Simulation summary

Crystal, Symmetry, Method, Remark, Result
intermetallic Mo3Cu, "P2/m, monoclinic", r2SCAN+SOC, -, electronic DOS in a window of about ±0.2 eV centered on the Fermi energy 0.713 states/eV per atom; mean magnitude of the group velocity on the Fermi surface 4.145 10⁵ m/s
ordered ZrTaAl0.75Ga0.25, "Amm2, orthorhombic", PET-OMAD-S (machine-learned potential), without LO-TO splitting, highest optical phonon frequency at Γ 339 cm-1